First-principles data

Ba3SnI8 in P3m1; HSE06@PBE; calculated minimum vertical band gap: 2.765 eV